Formula  Space group  System  experiment  Theory  Result
ZnTe  F-43m  -1% biaxial strain in the (001) plane  unstrained ZnTe (zincblende, F-43m): density = 5.72 g/cm³ (300 K)  DFT-PBE  crystallographic density D_x 5.490 g/cm3; mean distance to the closest neighbouring atom 2.667 Å; minimum distance from Zn to its nearest neighbors 2.667 Å; longest Zn–neighbour distance in the first coordination sphere 2.667 Å; out-of-plane strain ε_⊥ for the (001) orientation 1.080 %
orthorhombic ordered Ta0.5Nb0.5N  #26  -  -  revPBE  density of electronic states g(E) within roughly 0.2 eV on either side of the Fermi level 0.294 states/eV per atom
rhombohedral Al7PAs5Sb  #160  -  -  PET-OMAD-S (machine-learned potential)  bulk modulus B_0 66 GPa
rhombohedral LuAl2BO6  #155  -  -  MACE-MPA-0 (machine-learned potential)  c11 211.1 GPa; c12 254.6 GPa; c13 50.90 GPa; c33 283.2 GPa; c44 2.15 GPa
In2Ga5AlN8  P3m1  -  -  DFT-PBE  directional harmonic mean hole mass ⟨1/m_h*⟩⁻¹ 0.543 m_e
hexagonal In2PI  #187  at 1 GPa  -  HSE06@PBE  calculated lowest direct band-gap energy E_dir 0.673 eV
glaucochroite (CaMnSiO4)  -  -  -  PBE+U  magnetic moment 0.00 μB/atom
TiP  P63/mmc  -  -  DFT-PBEsol  atomic volume 15.0 Å³ per atom